Simulation summary

compound & symmetry & system & method & remark & result \\
\hline
Ta2CrFe3 & R-3m & Mn substituting for Cr (Mn_{Cr}), 1 of 4 replaced & SOGGA & - & DOS near E_F (about ±0.4 eV) 1.306 states/eV per atom; spin polarisation in the vicinity of the Fermi level -9.27 %; cell spin magnetic moment 4.399 μB; maximum atom-resolved spin moment 0.505 μB \\
Mo2Ir3Rh3 & P-6m2 & - & BEEF-vdW & - & DOS near E_F (about ±0.4 eV) 0.764 states/eV per atom \\
ScNb2Rh9 & P4/mmm & Pt substituting for Rh (Pt_{Rh}) (site 4 of 4), 5.56% Pt substitution & mBEEF & - & DOS near E_F (about ±0.4 eV) 0.657 states/eV per atom \\
Hf2ZrNbN4 & P4/mmm & neutral Hf vacancy (V_{Hf}), simulation box of 32 atoms & GGA-PBEsol & - & DOS near E_F (about ±0.4 eV) 0.361 states/eV per atom \\
rubidium copper trifluoride & Cmmm & - & r²SCAN & - & DOS near E_F (about ±0.4 eV) 0.285 states/eV per atom \\
Zr2AlN MAX phase & - & - & GGA-PBEsol & - & DOS near E_F (about ±0.4 eV) 0.380 states/eV per atom \\
Ta5MoIr6 & Cm & mid pair & r²SCAN & - & DOS near E_F (about ±0.4 eV) 0.669 states/eV per atom \\
TiCoNi2Si2 & P21/m & neutral Ni vacancy (V_{Ni}) (4-fold site), simulation box of 24 atoms & AM05 & - & DOS near E_F (about ±0.4 eV) 0.692 states/eV per atom \\
RuNiCu & P3m1 & - & v2-sregTM & - & DOS near E_F (about ±0.4 eV) 1.176 states/eV per atom \\
NbMo2Ir & Ama2 & - & r²SCAN & - & DOS near E_F (about ±0.4 eV) 0.963 states/eV per atom \\
HfZrN2 & P-6m2 & - & r²SCAN & - & DOS near E_F (about ±0.4 eV) 0.245 states/eV per atom \\
bcc elemental chromium & - & Pd on a lattice site (Pd_{Cr}), 1 of 32 replaced & r²SCAN & doubtful: the cells may be in different spin or electronic states, so their differences needn't come from the stated change & DOS near E_F (about ±0.4 eV) 0.218 states/eV per atom \\
Ta4Ir4Al7Pb & C2/m & dopants far apart & r²SCAN & - & DOS near E_F (about ±0.4 eV) 0.323 states/eV per atom \\
HfTa3Mn8 & P3m1 & Co substituting for Mn (Co_{Mn}) (site 4 of 4), 4.17% Co substitution & r2SCAN+rVV10 & doubtful: the cells may be in different spin or electronic states, so their differences needn't come from the stated change & DOS near E_F (about ±0.4 eV) 0.843 states/eV per atom; spin polarisation in the vicinity of the Fermi level 5.35 %; cell spin magnetic moment 28.87 μB \\
Ag3Cl5 & C2/m & - & GGA-PBEsol & - & DOS near E_F (about ±0.4 eV) 0.377 states/eV per atom \\
Ru2Si & C2/m & neutral Ru vacancy (V_{Ru}) (12-fold site), simulation box of 36 atoms & HSE & - & DOS near E_F (about ±0.4 eV) 0.420 states/eV per atom \\
φ-AgIn2 & - & - & r2SCAN+D3(BJ) & - & DOS near E_F (about ±0.4 eV) 0.356 states/eV per atom \\
Ag8P & I4/mmm & neutral P interstitial (P_{i}), simulation box of 27 atoms & HSE & - & DOS near E_F (about ±0.4 eV) 0.223 states/eV per atom \\
TiSn2PtSe8 & P2/m & neutral Se-on-Sn antisite (Se_{Sn}) (site 2 of 2), simulation box of 24 atoms & HSE & - & DOS near E_F (about ±0.4 eV) 0.058 states/eV per atom \\
Ta5Al3 & Cmmm & - & r²SCAN & - & DOS near E_F (about ±0.4 eV) 0.556 states/eV per atom \\
HfCu2Al & P63/mmc & neutral Al-on-Hf antisite (Al_{Hf}), simulation box of 32 atoms & HSE12s & - & DOS near E_F (about ±0.4 eV) 0.311 states/eV per atom \\
Sr2Ir3CuGa4 & P-4m2 & - & r²SCAN & - & DOS near E_F (about ±0.4 eV) 0.433 states/eV per atom \\
NiAl6 & R-3 & - & MS2 & - & DOS near E_F (about ±0.4 eV) 0.381 states/eV per atom \\
Ti3Mo2Rh & P4/mmm & - & SG4 & - & DOS near E_F (about ±0.4 eV) 0.991 states/eV per atom \\